| compound | symmetry | system | functional | remark | energy of substitution [eV] |
|---|---|---|---|---|---|
| Ru2Ca2O7 | I41/amd | O-site P (next to 2 Ru), 1 in 28 | DFT-r2SCAN | - | 4.33 |
| Zr7P4 | P-1 | P-site Se (site 4 of 4), 1 in 16 | WC | doubtful: it includes the strain energy of another functional's geometry | 0.59 |
| SrCa2YPt | P2/m | Ba substituting for Sr, 1 in 6 | DFT-PBEsol | - | 0.01 |
| VHfF6 | Fm-3m | vanadium-site Nb, 1 in 4 | r²SCAN+rVV10 | - | 2.74 |
| In6NP3As2 | Pm | In-site Pb (site 2 of 6), 1 in 12 | DFT-HSE06 | doubtful: it includes the strain energy of another functional's geometry | 1.21 |
| 1T-TiTe2 | P-3m1 | Ti-site Ir, 1 in 9 | DFT-PBEsol | doubtful: it includes the strain energy of another functional's geometry | 1.98 |
| MoSi2-type PdTi2 | - | Ti-site Sc, 1 in 18 | DFT-HSE06 | - | 0.16 |
| Al3GaSb3As | R3m | Pb substituting for Ga, 1 in 4 | optB88-vdW | doubtful: it includes the strain energy of another functional's geometry | 1.10 |